Simulation summary

h-BN in P63/mmc, C on B's site next to Mg on B's site, at the measured lattice, charge -1, spin 1/2, about C1 symmetry, nucleus: Mg with 4 N at 1.88 to 2.23 Å, part of the defect, 2.75 Å from the atom with the most spin by hybrid DFT (HSE06) (remark: this charge is never the stable one; the isotropic part lacks core polarization) => isotropic ²⁵Mg hyperfine coupling a -6.30 MHz, axial ²⁵Mg hyperfine coupling b (A∥ = a + 2b) -0.62 MHz
MgO in Fm-3m, Li on Mg's site next to a vacancy of O, charge 0, spin 1/2, about C4v symmetry, nucleus: Mg with 5 O at 2.04 to 2.12 Å, 3.12 Å from the atom with the most spin, mean of 4 alike by DD-PBE0 on HSE06 geometries (remark: the isotropic part lacks core polarization) => isotropic ²⁵Mg hyperfine coupling a -12.7 MHz, axial ²⁵Mg hyperfine coupling b (A∥ = a + 2b) -1.48 MHz
o-HfO<sub>2</sub> in #29, complex of Hf-site Mg and Hf-site Mg, charge -1, spin 1/2, about C1 symmetry, nucleus: Mg with 6 O at 2.05 to 2.30 Å, part of the defect, 3.19 Å from the atom with the most spin by hybrid DFT (HSE06) (remark: this charge is never the stable one; the electron may be partly the host's own; the isotropic part lacks core polarization) => isotropic ²⁵Mg hyperfine coupling a -0.99 MHz, axial ²⁵Mg hyperfine coupling b (A∥ = a + 2b) -0.53 MHz
2H-AlN, complex of Al-site Ga and Al-site Mg, charge 0, spin 1/2, about Cs symmetry, nucleus: Mg with 4 N at 1.99 to 2.24 Å, part of the defect, 2.24 Å from the atom with the most spin by hybrid DFT (HSE06) (remark: the isotropic part lacks core polarization) => isotropic ²⁵Mg hyperfine coupling a 8.79 MHz, axial ²⁵Mg hyperfine coupling b (A∥ = a + 2b) -1.78 MHz
C in Fd-3m, Mg on C's site next to N on C's site, charge +1, spin 1, about C3v symmetry, nucleus: Mg with 1 N at 1.80 Å and 11 C at 1.87 to 2.55 Å, part of the defect, 1.87 Å from the atom with the most spin by PBEsol on HSE06 geometries (remark: the isotropic part lacks core polarization) => isotropic ²⁵Mg hyperfine coupling a 5.22 MHz, axial ²⁵Mg hyperfine coupling b (A∥ = a + 2b) 3.24 MHz
alpha-Al<sub>2</sub>O<sub>3</sub> in #167, complex of O-site C and Al-site Mg, charge 0, spin 1/2, about C1 symmetry, nucleus: Mg with 5 O at 1.94 to 2.17 Å, part of the defect, 2.44 Å from the atom with the most spin by r2SCAN on HSE06 geometries (remark: the isotropic part lacks core polarization) => isotropic ²⁵Mg hyperfine coupling a -1.76 MHz, axial ²⁵Mg hyperfine coupling b (A∥ = a + 2b) -0.99 MHz